DFT results

## cinnabar mercury(II) telluride
r2SCAN+rVV10 results
magnetic moment per atom: 0.00 μ_B/atom

## Br₃ClF₂Rb₂ [P4/nmm]
r²SCAN results
magnetic moment per atom: 0.00 μ_B/atom

## F₅Li₂Mo [C2/m]
r2SCAN+U results
magnetic moment per atom: 0.00 μ_B/atom

## Cu₂Ge₄Pd₃ [P6₃/mmc]
r²SCAN results
magnetic moment per atom: 0.00 μ_B/atom

## GaI₂In [Amm2]
r2SCAN+rVV10 results
magnetic moment per atom: 0.00 μ_B/atom

## B₂BaO₆Sn [Pa3̄]
r2SCAN+rVV10 results
magnetic moment per atom: 0.00 μ_B/atom

## Br₄CaTe₂Y₂ [C2/m]
r²SCAN results
magnetic moment per atom: 0.00 μ_B/atom

## InTaS2 [P-6m2]
r2SCAN+rVV10 results
magnetic moment per atom: 0.00 μ_B/atom

## F₆In₂Si [Fm3̄m]
r2SCAN+rVV10 results
magnetic moment per atom: 0.00 μ_B/atom

## Ca₂F₅H₂Y [Imm2]
r²SCAN results
magnetic moment per atom: 0.00 μ_B/atom

## GaLi₂Zn [F4̄3m]
r²SCAN results
magnetic moment per atom: 0.00 μ_B/atom

## GaLa₃N [Pm3̄m]
PBEsol results
magnetic moment per atom: 0.00 μ_B/atom